DFT results

PBE predicts that tetragonal Mn1 N1 Nb1 in I-4m2 (at the lattice parameters of VMnN) has an average DOS within approximately ±0.2 eV of the Fermi level of 0.548 states/eV per atom, a spin polarisation of the electronic states near the Fermi level of 4.56 % and a maximum local spin moment of 1.626 μ_B. optB88-vdW predicts that monoclinic O5 P1 Sb1 in C2/c (+2.4% shear deformation between [010] and [100]) has a computed direct band gap of 2.987 eV.